Computed values

Calculations on a neutral Zr vacancy in HfZr3P4 [Pm-3m] (32-atom cell, from the pure elements) with DFT (PBEsol) (remark: doubtful) yield an E_form of 3.16 eV.
With GAM, we obtain for ZrW2MoSe5S3 [Pm] (remark: doubtful) an extinction coefficient κ (λ = 589 nm) of 0.738.
With DFT (PBEsol), we obtain for RaFAt [P4/nmm] an incompressibility of 29 GPa.
With hybrid DFT (HSE06), we obtain for SrNiRuGe2 [F222] a cell volume per atom of 18.4 Å³/atom.
Calculations on Ti substituting for Rh in Mg2RhBiO6 [R3] (1 in 4) with DFT (PBEsol) yield an electronic DOS in a window of about ±0.4 eV centered on the Fermi energy of 0.253 states/eV per atom.
Calculations on a Cr atom occupying a Si lattice site in thortveitite (Sc2Si2O7) (1 in 8) with DFT-LDA (remark: doubtful: it includes the strain energy of another functional's geometry) yield an energy of substitution of 3.61 eV.
With hybrid DFT (HSE06), we obtain for Fe2RhPd [P4/mmm] (remark: doubtful: the cells may be in different spin or electronic states, so their differences needn't come from the stated change) an electronic DOS in a window of about ±0.4 eV centered on the Fermi energy of 0.424 states/eV per atom.
Calculations on neutral antisite Si on the B sublattice in LaMn2BSi2 [P4/mmm] (24-atom cell, from the pure elements) with hybrid DFT (HSE06) (remark: doubtful: it includes the strain energy of another functional's geometry) yield an E_form of 5.63 eV.
Calculations on an Au atom occupying a Si lattice site in β1-Ni3Si (1 in 8) with rev-vdW-DF2 (remark: doubtful: it includes the strain energy of another functional's geometry) yield an energy of substitution of 2.75 eV.
With DFT (PBEsol), we obtain for Cu5AgO2 [Cm] a cell volume per atom of 11.6 Å³/atom.
Calculations on a neutral S vacancy in Na2SO3 [P-3] (36-atom cell) with DFT (r2SCAN) yield a mean outward displacement of first-shell atoms from the defect site of -0.150 Å and a largest displacement of a host atom of 0.285 Å.
Calculations on half-Heusler ZrNiGe [F-43m] with DFT (PBEsol) yield a longitudinal wave velocity of the polycrystalline aggregate of 5.973 km s⁻¹, an isotropic aggregate VS of 3.397 km s⁻¹ and an elastic Debye temperature θD of 442.2 K.
Calculations on a 2D sheet of GaS2 [P-1] (1 layer) with HISS yield a valence band maximum below the vacuum level of 6.09 eV.
With DFT (r2SCAN), we obtain for Ga substituting for Ge in LaCu3Ge2 [P63/mmc] (1 in 12) an electronic DOS in a window of about ±0.4 eV centered on the Fermi energy of 0.388 states/eV per atom.
Calculations on a (110)-oriented surface of FeCo2Pt5Ni2 [P2/m] (6.9 Å film) with PET-OMat-S (machine-learned potential) yield a γ_surf of 2.14 J/m².
With DFT (r2SCAN), we obtain for a neutral Sn-on-Ge antisite in Sn7Ge2Si7 [P2] (32-atom cell) a mean outward displacement of first-shell atoms from the defect site of 0.134 Å and a largest displacement of a host atom of 0.143 Å.